1. KPb₂P₅O₁₅ in Pc: r2SCAN P–O nearest-neighbor distance 1.48 angstrom, Pb–O nearest-neighbor distance 2.44 angstrom, K–O nearest-neighbor distance 2.75 angstrom
2. V₁₂NiGa₃ in Pmmm: r2SCAN nearest-neighbour spacing d(V–V) 2.21 angstrom, V–Ni nearest-neighbor distance 2.61 angstrom, V–Ga nearest-neighbor distance 2.62 angstrom
3. Pd₃CuAl in Cmcm: r2SCAN Pd–Al nearest-neighbor distance 2.54 angstrom, Pd–Cu nearest-neighbor distance 2.55 angstrom
4. FeCo₅Ga₄ in P4/mmm: r2SCAN Fe–Co nearest-neighbor distance 2.45 angstrom, Co–Ga nearest-neighbor distance 2.47 angstrom